First-principles data

When the (111) surface of Y<sub>3</sub>ScO<sub>6</sub> (No. 73) is calculated with r2SCAN, the E<sub>vac</sub> − E<sub>CBM</sub> (semilocal DFT) is 1.54 eV and the ionization potential (semilocal DFT) is 6.26 eV.

When the (001) surface of HgGaS<sub>2</sub>Cl (No. 122) is calculated with r2SCAN+rVV10, the E<sub>vac</sub> − E<sub>CBM</sub> (semilocal DFT) is 5.45 eV and the ionization potential (semilocal DFT) is 7.29 eV.

We ran r2SCAN+rVV10 on the (0001) surface of ScInSe<sub>2</sub> (No. 166) and found that its E<sub>vac</sub> − E<sub>CBM</sub> (semilocal DFT) is 3.45 eV and its ionization potential (semilocal DFT) is 3.55 eV.

When the (001) surface of Al<sub>4</sub>(P<sub>2</sub>S<sub>6</sub>)<sub>3</sub> (No. 5) is calculated with r2SCAN+rVV10, the E<sub>vac</sub> − E<sub>CBM</sub> (semilocal DFT) is 3.92 eV and the ionization potential (semilocal DFT) is 6.47 eV.